Computed values

We ran GGA-PBE on calcite-type cobalt carbonate (remark: not the ground state) and found that its heat of formation is -1.12 eV atom⁻¹. Measurements on it find a formation enthalpy of -172.39 kcal/mol (298 K).
We ran GGA-PBEsol on Cl_{Se} (next to 3 Mo) in WMoSe2Te2 (space group P3m1, no. 156) (1/8 substitution) (remark: doubtful: it includes the strain energy of another functional's geometry) and found that its energy of substitution is 0.60 eV.
When a (100)-cut slab of Hf4PtCd (~12 Å thick ({001} of the parent tetragonal lattice)) is calculated with GGA-PBE, the electronic density of states near the Fermi level (within about 0.2 eV) is 1.239 states/eV per atom.
We ran RPBE on P_{Se} in PdTeSe (space group P3m1, no. 156) (x_P = 25%) and found that its electronic density of states near the Fermi level (within about 0.4 eV) is 0.392 states/eV per atom.
We ran GGA-PBEsol on Bi substituting for Si in Hf2CSi (space group Pmn21) (1 in 8) and found that its electronic density of states near the Fermi level (within about 0.4 eV) is 0.467 states/eV per atom.
We ran MACE-MPA-0 (machine-learned potential) on HfGeSi2N4O2 (space group P1, no. 1) and found that its heat of formation is -1.49 eV atom⁻¹.
When Hf2TiCo3Ge2Si (space group Pm, no. 6) is calculated with MACE-MPA-0 (machine-learned potential), the compression modulus is 174 GPa.
When GeSi3O8 (space group C2) is calculated with PBE0@PBE, the calculated largest gap near E_F is 7.711 eV and the calculated gap between the highest occupied and lowest unoccupied levels is 7.711 eV.